DFT results

| compound | space group | system | method | remark | result | measured |
|---|---|---|---|---|---|---|
| TaS2 | R-3m | Pt substituting for Ta, 1 in 8 | DFT (LDA) | - | density of states within about 0.4 eV of the Fermi energy 0.478 states/eV per atom | - |
| CuAu-ordered InCuS$_{2}$ | P$\bar{4}$m2 | As replacing In (As$_\text{In}$), 1 in every 8 substituted | optB86b-vdW | doubtful: it includes the strain energy of another functional's geometry | substitution energy E$_{sub}$ 1.95 eV | - |
| tetragonal Zn$_{2}$Rh$_{3}$Mo(110) | P4/mmm | d$_{slab}$ = 4.0 Å | DFT-PBEsol | - | E$_{vac}$ − E$_{F}$ 4.81 eV | - |
| La2CuMn3Ge4 | P-4m2 | neutral Ge-on-Mn antisite (site 3 of 3), 30-atom cell, from the pure elements | DFT-PBEsol | - | defect formation enthalpy ΔH$_{f}$ 0.13 eV | - |
| tetragonal SnAlPt$_{5}$ | P4/mmm | neutral Sn-on-Pt antisite (Sn$_\text{Pt}$) (12-fold site), simulation box of 28 atoms | DFT-HSE06 | - | density of states within about 0.4 eV of the Fermi energy 0.189 states/eV per atom | - |
| rhombohedral Ga$_{2}$MgTe$_{4}$ | R$\bar{3}$m | neutral Mg-on-Te antisite (Mg$_\text{Te}$) (4-fold site), simulation box of 28 atoms | r2SCAN+D3(BJ) | - | average outward displacement of the defect's nearest neighbors 0.192 angstrom; maximum host-atom displacement 0.246 angstrom | - |
| orthorhombic GaCuZrSe$_{3}$ | Cmcm | - | PET-OMAD-S (machine-learned potential) | - | lowest zone-centre optic mode frequency (negative when imaginary) 29.85 cm⁻¹ | - |
| tetragonal Pd$_{5}$La$_{2}$Si$_{2}$ | P4/mmm | neutral La vacancy (V$_\text{La}$) (12-fold site), simulation box of 36 atoms | DFT-HSE06 | - | density of states within about 0.4 eV of the Fermi energy 0.430 states/eV per atom | - |
| tetragonal Al$_{5}$RhRu$_{4}$ | P4/mmm | Fe replacing Ru (Fe$_\text{Ru}$) (site 1 of 2), 1 in every 16 substituted | MACE-MPA-0 (machine-learned potential) | - | substitution energy E$_{sub}$ 0.68 eV | - |
| monoclinic Sn$_{2}$SiSeS$_{3}$ | Cm | - | PET-OMAD-S (machine-learned potential) | - | Voigt–Reuss–Hill shear modulus 11.93 GPa; VRH-averaged elastic modulus E 30.32 GPa; highest Γ-point phonon frequency of the simulation cell 539.3 cm⁻¹; Voigt-Reuss-Hill Poisson ratio ν$_{VRH}$ 0.271; longitudinal wave velocity of the polycrystalline aggregate 3.086 km s⁻¹; transverse elastic wave velocity in the polycrystal 1.730 km s⁻¹ | - |
| tetragonal Ag$_{2}$AuMg$_{3}$ | P4/mmm | - | LDA (VWN) | - | density of states within about 0.2 eV of the Fermi energy 0.295 states/eV per atom | - |
| AuRh$_{2}$Y$_{4}$ | - | (10$\bar{1}$1)-cut slab, around 12 Å in thickness, indices relative to the ordered structure's axes, outermost Y exchanged for Lu | DFT-HSE06 | - | E$_{vac}$ − E$_{F}$ 3.06 eV | - |
| V2O3 | C2/m | (100) surface, 5.0 Å film | PBEsol+DMFT | - | computed VBM–CBM gap 0.00 eV | bulk V2O3 (phase not stated): band gap 0.6 eV (approximate, insulating phase below about 150 K) |
| hexagonal Zn$_{2}$Sc | P6$_{3}$/mmc | In replacing Zn (In$_\text{Zn}$) (6-fold site), 1 in every 24 substituted | AM05 | - | density of states within about 0.4 eV of the Fermi energy 0.866 states/eV per atom | - |
| RaAg2SnS4 | I222 | neutral S vacancy, 32-atom cell, from the pure elements | r2SCAN+rVV10 | - | defect formation enthalpy ΔH$_{f}$ 1.87 eV | - |
| rhombohedral BiZn$_{2}$ScO$_{6}$ | R3 | neutral Sc vacancy (V$_\text{Sc}$), relative to the pure elements, supercell of 40 atoms | DFT-PBEsol | - | defect formation enthalpy ΔH$_{f}$ 13.19 eV | - |
| orthorhombic SnSi$_{3}$CGe$_{3}$ | Pmm2 | - | DFT-r2SCAN | - | lattice constant a 3.760 angstrom; b lattice parameter 7.711 angstrom; c lattice constant 5.348 angstrom | - |
| orthorhombic FeNb$_{8}$(001) | Fmmm | d$_{slab}$ = 6.8 Å | DFT-r2SCAN | doubtful: it includes the strain energy of another functional's geometry | E$_{surf}$ 2.26 J m-2 | - |
| BaSrPt | P3m1 | (11-20) surface, 8.8 Å film | DFT-r2SCAN | - | density of states within about 0.2 eV of the Fermi energy 0.377 states/eV per atom | - |
| tetragonal RuCs$_{2}$Cl$_{5}$Br | I4mm | neutral Br vacancy (V$_\text{Br}$), simulation box of 36 atoms | DFT (LDA) | - | density of states within about 0.4 eV of the Fermi energy 0.537 states/eV per atom; spin polarization P close to the Fermi level -70.95 %; net spin magnetization integrated over the cell 6.968 μ_B; largest atomic spin magnetic moment 1.270 μ_B | - |
| Zr2TaFe | P4mm | (110) surface, 10.9 Å film | DFT-r2SCAN | - | density of states within about 0.2 eV of the Fermi energy 0.774 states/eV per atom; spin polarization P close to the Fermi level -13.73 %; largest atomic spin magnetic moment 2.107 μ_B | - |
| BaAg5Ga2 | Immm | (010) surface, 3.8 Å film | DFT-r2SCAN | doubtful | E$_{vac}$ − E$_{F}$ 3.70 eV | - |
| monoclinic Zr$_{3}$S$_{2}$Se$_{4}$ | C2/m | 2D form, number of layers: 1 | r2SCAN+D3(BJ) | - | E$_{form}$ -1.59 eV per atom | - |
| rhombohedral CuK$_{3}$C$_{4}$N$_{4}$ | R3c | neutral Li at an interstitial site (Li$_\text{i}$), simulation box of 24 atoms | RS-DDH | - | computed largest energy gap near the Fermi level 4.084 eV; computed ε(lowest unoccupied) − ε(highest occupied) 2.379 eV; net spin magnetization integrated over the cell 1 μ_B; largest atomic spin magnetic moment 0.051 μ_B | - |